- Hf3Pd2Al7 (space group #166): r2SCAN meta-GGA density of electronic states at εF 0.26 per eV per atom
- La2ZnAl (space group Pmm2): r2SCAN meta-GGA modulus of rigidity 22.1 GPa, Young's modulus E 56.4 GPa, transverse contraction ratio 0.28, ρ 5.88 g/cm^3, modulus of hydrostatic compression 41.4 GPa, universal anisotropy index A^U 1.9